{"compound": "Fe2OsO6", "space_group": "P42/mnm", "method": "r2SCAN+U", "formation energy [eV/atom]": -1.47}
{"compound": "ScNbO3", "space_group": "Pca21", "method": "r2SCAN+rVV10", "volume [Å³/atom]": 11.4}
{"compound": "In2SiS5", "space_group": "P1", "method": "r2SCAN+rVV10", "calculated band gap [eV]": 0.00}
{"compound": "Ca3C3I2", "space_group": "Cmcm", "method": "HSE06 hybrid DFT", "calculated band gap [eV]": 1.89}